Computed values

HSE12s run on A15 Mo3Si in Pm-3n, Au substituting for Mo, 1 in 24 finished: electronic DOS in a window of about ±0.4 eV centered on the Fermi energy = 0.429 states/eV per atom
DFT (r2SCAN) run on Sc3Pd2NiSn3 in P-62m, neutral Sc vacancy, 27-atom cell finished: electronic DOS in a window of about ±0.4 eV centered on the Fermi energy = 0.404 states/eV per atom
AM05 run on MgPt5P in P4/mmm finished: electronic DOS in a window of about ±0.4 eV centered on the Fermi energy = 0.420 states/eV per atom
LAK run on BaIrRhO6 (barium iridium rhodium oxide) in P312, #149 finished: electronic DOS in a window of about ±0.4 eV centered on the Fermi energy = 0.501 states/eV per atom